crystal & functional & remark & log10 rate constant (cm3 molecule-1 s-1, 100 °C, high-P limit) & log10 rate constant (cm3 molecule-1 s-1, 200 °C, high-P limit) & log10 rate constant (cm3 molecule-1 s-1, 300 °C, high-P limit) & log10 rate constant (cm3 molecule-1 s-1, 400 °C, high-P limit) \\
\hline
vapor-phase abstraction reaction of SiHCl3 with hydrogen atoms producing SiCl3 and H2 & transition-state theory with Eckart tunneling on PW6B95-D3(BJ)//ωB97X-D3(BJ) & - & -11.3 & -11.1 & -10.9 & -10.8 \\
oxidative addition reaction PtCl2(CO) + NH3 → PtH(NH2)Cl2(CO) in the gas phase & transition-state theory with Eckart tunneling on ωB97M-V//ωB97X-D3(BJ) & this method missed its lab check on rates; may be far slower at low pressure; the pair may be trapped as a complex & -20.7 & -19.2 & -18.2 & -17.4 \\